Calculated properties

With r2SCAN meta-GGA, we obtain for triclinic tungsten thiotetrachloride (WSCl4) (P-1) (at 2 GPa) a calculated band gap of 1.9 eV.
With DD-r2SCANH, we obtain for monoclinic Ba2CaSnSe4 (P2/m) a calculated band gap of 2.6 eV.
Calculations on Pt3Ga (Pm-3m) (on the lattice of Pt3Pb) with WC yield a calculated band gap of 0.0 eV.
With HSE06 hybrid DFT, we obtain for rhombohedral Ga7N3SbAs3 (R3) a calculated band gap of 1.0 eV.
With DD-PBE0, we obtain for tetragonal ordered Cs0.25K0.25Rb0.5LiTe (I4mm) (+0.75% biaxial strain in the (001) plane) a calculated band gap of 3.7 eV.
With HSE06+D3(BJ), we obtain for monoclinic TiMoS4 (Pm) a calculated band gap of 0.0 eV.
With HSE06 hybrid DFT, we obtain for hexagonal ZrNiSi (P6_3mc) (on the lattice of TiNiSi) a calculated band gap of 0.0 eV.
Calculations on triclinic Mg5ZnTeS2Se3 (P1) with AM05 yield a calculated band gap of 2.2 eV.